DFT results

compound, space group, functional, photon-energy span of the optically clear window above the lowest-lying plasmon mode [eV], width of the spectral range with hyperbolic behavior [eV], C* value in CIELAB colour space, L*, "a* (+ red, − green)", CIELAB yellow-blue coordinate b*
MgHf6N8, "Fm-3m, #225", r²SCAN, 0.78, 0.00, 27, 36, -3, -27
K3C4S, P3m1, r2SCAN+rVV10, 1.37, 1.26, 36, 30, 36, 0.0
SrBiTi2O6, "Fm-3m, #225", r²SCAN, 0.01, 0.00, 20, 33, 9, -18
Cu3GaS4, "I-42m, #121", r²SCAN, 0.44, 0.00, 17, 30, 13, -10